DFT results

Q: What does rev-vdW-DF2 give for single Rh atom on freestanding 1H-NbS₂ monolayer with one S vacancy in the top S layer (transition-state structure for through-plane migration across the sheet)?
A: The height above the sheet's mid-plane is -0.69 Å, the Bader charge of Rh is -0.10 e, the Hirshfeld moment of Rh is 0.00 μB, the net spin moment is 0 μB, the shortest Rh-S distance is 2.29 Å and the shortest Rh-Nb distance is 2.61 Å.

Q: What does r2SCAN+rVV10//rev-vdW-DF2 give for SiBrI adsorbed on Si/Ti-terminated C54-TiSi2(131) (axes a < b < c) (remark: the same calculation in rev-vdW-DF2 missed its lab check; a bond is so stretched that an adsorbate may be little more than its pieces; some starts fell apart, so it may be short-lived)?
A: The formation energy (against HBr(g), SiH4(g), HI(g) and H2(g)) is -4.10 eV.

Q: What does transition-state theory on rev-vdW-DF2//r2SCAN+rVV10 give for the reaction PH3(g) → PH2* + H* (dissociative adsorption; PH2 goes to the Si atom and H to the Ge atom) at the two atoms of one dimer (bare Si and bare Ge) on clean Si0.75Ge0.25(001)-2×1, strained to the lattice of Si (−1.0%) (2.36 nm² cell) (remark: r2SCAN+rVV10 missed its lab check on barriers; one random arrangement of the alloy)?
A: The log10 of the rate constant of crossing the barrier in s⁻¹ (from the adsorbed state, 800 °C) is 8.8 and the log10 of the rate constant of crossing the barrier in s⁻¹ (from the adsorbed state, 1000 °C) is 9.4.

Q: What does ωB97M-V without VV10//ωB97X-D3(BJ) give for gaseous SnFI3 (name: fluorotriiodotin)?
A: The dipole moment is 1.91 D.